compound  system  functional  remark  Rh–N distance in the transition state, breaking bond [Å]  absolute value of the transition-state imaginary frequency, frozen slab [cm^-1]  net adsorbate charge at the transition state from Bader analysis [e]  ZPVE correction to the forward barrier height [eV]
the reaction Rh(Me-amd)(CO)2* → Rh(CO)2* + Me-amd* on Rh(111) precovered with 10.2 H per nm²  1.57 nm² cell, Me-amd: N,N'-dimethylacetamidinate  rev-vdW-DF2  the barrier may be far too high, as the path may not begin at the reactant's lowest pose; DFT didn't follow the whole path  2.07  52  -0.40  -0.02